Simulation summary

CeTh₂N₄ (No. 55) was studied in DFT-r2SCAN, where its energy above hull (E_hull) equals 14 meV per atom, its cohesive energy (E_coh) equals 6.74 eV/atom, its crystallographic density Dx equals 9.51 g/cm3 and its formation energy E_f calculated with spin–orbit coupling (SOC) equals -1.745 eV/atom.
Within DFT-r2SCAN, La₂AgCuO₂S₂ (No. 115) is found to have an energy above hull (E_hull) of 33 meV per atom, a cohesive energy (E_coh) of 5.49 eV/atom and a crystallographic density Dx of 6.32 g/cm3.
DyMo₂SbO₉ (No. 15) was studied in DFT-r2SCAN, where its DOS effective mass md* of the conduction band equals 3.3 m_e, its conduction band effective density of states Nc at room temperature equals 1.5e+20 cm⁻³, its energy separation to the next conduction band equals 0.03 eV, its valence-band hole effective mass equals 13 m_e, its DOS effective mass m*_DOS (holes) equals 8.5 m_e and its effective valence band density of states (300 K) equals 6.2e+20 cm⁻³.
Within r2SCAN+U, La₃NiAl₂O₉ (No. 164) is found to have a heat of formation of -3.25 eV/atom.
Within DFT-r2SCAN, MnPd₄Au₃ (No. 139) is found to have a minimum Mn–Pd interatomic distance of 2.76 Å and a minimum Pd–Au interatomic distance of 2.76 Å.
ZnNiOS (No. 186) was studied in DFT-r2SCAN, where its rate of change of the band gap with pressure equals -5.2 meV/GPa, its calculated slope of Eg versus the natural logarithm of volume equals 0.59 eV, its calculated logarithmic volume derivative of the minimum direct bandgap equals 0.58 eV, its volume scaling exponent of the magnetic moment equals 0.16 and its inverse volume compressibility equals 113 GPa.
Cs₃PaSe₄ (No. 65) was studied in r2SCAN+rVV10, where its valence-band separation Ev1 − Ev2 equals 0.36 eV.
HoMo₆Se₈ (No. 148) was studied in DFT-r2SCAN, where its main component Vzz of the EFG tensor at Mo equals 3.23 ×10²¹ V/m², its ηQ(Mo) equals 0.97, its magnitude of the Mo quadrupole coupling constant equals 1.72 MHz and its highest Mo NQR frequency equals 0.457 MHz.
CsPmCr₂O₈ (No. 164) was studied in r2SCAN shifted to the HSE06 gap, where its refractive index at 589 nm (E ⊥ c) equals 1.91 and its index of refraction along c at a wavelength of 589 nm equals 1.93.
Within DFT-r2SCAN, SrHo₂O₄ (No. 62) is found to have a K0 of 127 GPa.
Within r2SCAN+U, CaMnGe2O6 (C2/c) is found to have an elastic constant C11 of 192 GPa, an elastic constant C12 of 75.0 GPa, an elastic constant C13 of 68.3 GPa, an elastic constant C22 of 125 GPa, an elastic constant C23 of 64.0 GPa and an elastic constant C33 of 209 GPa.
Sc₂S₃ (No. 70) was studied in DFT-r2SCAN, where its DOS effective mass md* of the conduction band equals 1.1 m_e, its conduction band effective density of states Nc at room temperature equals 3e+19 cm⁻³, its energy separation to the next conduction band equals 0.00 eV, its valence-band hole effective mass equals 0.79 m_e, its DOS effective mass m*_DOS (holes) equals 1.4 m_e and its effective valence band density of states (300 K) equals 4e+19 cm⁻³.